{"formula": "a-Sn24.1Zn9.3Ga3.7O63", "xc": "r²SCAN+rVV10", "remark": "a learned potential made the glass", "vibrational specific heat (harmonic, T = 100 K) [kJ/(kg K)]": 0.171, "vibrational specific heat (harmonic, T = 150 K) [kJ/(kg K)]": 0.254, "vibrational specific heat (harmonic, T = 200 K) [kJ/(kg K)]": 0.318, "vibrational specific heat (harmonic, T = 250 K) [kJ/(kg K)]": 0.366, "vibrational specific heat (harmonic, T = 300 K) [kJ/(kg K)]": 0.402, "vibrational specific heat (harmonic, T = 400 K) [kJ/(kg K)]": 0.447}